Tc-Os-Al compound Tc4Os3Al in P4/mmm, No. 123 | DFT-r2SCAN | calculated VBM–CBM gap: 0.00 eV
Mn2CuHg in Fm-3m | DFT-r2SCAN | calculated VBM–CBM gap: 0.00 eV
V2Se3 (vanadium selenide) in C2/m, No. 12 | r2SCAN+rVV10 | calculated VBM–CBM gap: 0.00 eV
half-Heusler ZrNiSi | DFT-r2SCAN | calculated VBM–CBM gap: 0.95 eV
Pt-Hg-Cd compound Pt3HgCd2 in Cmmm, No. 65 | DFT-HSE06 | calculated VBM–CBM gap: 0.00 eV
LiRuGe (lithium ruthenium germanide) in Cmcm, No. 63 | DFT-r2SCAN | calculated VBM–CBM gap: 0.00 eV
Ca1 F23 H9 Li3 O3 V3 in P3, No. 143 | DFT-HSE06 | calculated VBM–CBM gap: 5.77 eV
Ba5 Sb2 Te4 in R-3m, No. 166 | optB86b-vdW | calculated VBM–CBM gap: 0.00 eV
La3Th3PaO13 (lanthanum thorium protactinium oxide) in R3, No. 146 | DFT-HSE06 | calculated VBM–CBM gap: 5.05 eV
Y4O5 (yttrium oxide) in I4cm, No. 108 | DFT-r2SCAN | calculated VBM–CBM gap: 0.57 eV
dimolybdenum pentasulfide in P1, No. 1 | DFT-r2SCAN | calculated VBM–CBM gap: 1.21 eV
α-aluminium oxide in R-3c, No. 167 | r2SCAN+rVV10 | calculated VBM–CBM gap: 7.14 eV; vs experiment: band gap = 8.8 eV (α, 300 K)
KAuSe2 (potassium gold selenide) in P4/mbm, No. 127 | evGW0 | calculated VBM–CBM gap: 2.02 eV
Mo2O3 in Pbcn | DFT-r2SCAN | calculated VBM–CBM gap: 0.07 eV
Na3Sc2TiSe6 (sodium scandium titanium selenide) in P-3m1, No. 164 | DFT-r2SCAN | calculated VBM–CBM gap: 0.00 eV
Ge5 O1 Se4 in P-3, No. 147 | r2SCAN+rVV10 | calculated VBM–CBM gap: 0.26 eV